formula, system, theory, remark, zero-point correction to the adsorption energy before reaction [eV]
Si(100) 2×1 with both atoms of every dimer bearing one Cl, "etch step (*Ge)SiCl3 + HCl(g) → *GeH + SiCl4(g) (HCl breaking the last Si-Ge back bond; once the site has reacted with 2 Cl2; Ge in place of two of the site's Si neighbours), 1.18 nm² slab cell", r2SCAN+rVV10, includes the strain of a crowded layer, 0.03